DFT results

## ScPd2Al3 in P6/mmm
PET-OMat-S (machine-learned potential) results
cell volume per atom: 16.9 Å^3/atom

## TiRuPdPt in Pmmm
DFT-r2SCAN results
density: 12.90 g/cm^3
⟨d_NN⟩: 2.698 Å
lattice parameter a: 3.797 Å
unit-cell parameter b: 3.834 Å
c-axis length: 3.982 Å
avg. NN distance at the Pd site (12 neighbors): 2.738 Å

## BaCaCdS3 in Cmcm
r²SCAN0 results
calculated lowest direct band-gap energy E_dir: 4.370 eV

## BaSrAuO2I in C2/m
DFT-PBEsol results
total (electronic + ionic) dielectric constant: 9.0

## HfZrTiTe5S in P1
HSE06+D3(BJ) results
cell volume per atom: 26.2 Å^3/atom

## GeSi5N8 in F-43m, +1.6% uniaxial strain along [111], other dimensions held
PET-OMat-S (machine-learned potential) results
E_strain: 4.476 meV per atom
uniaxial stress (tension positive): 10.30 GPa

## NaSrInF6 in P312
DFT-PBEsol results
G_VRH: 20.87 GPa
VRH Young's modulus: 55.01 GPa
C11: 77.94 GPa
C12: 40.80 GPa
C13: 41.23 GPa
C33: 57.17 GPa

## SnPb3 in Pm-3m
DFT (LDA) results
E_form: 0.01 eV per atom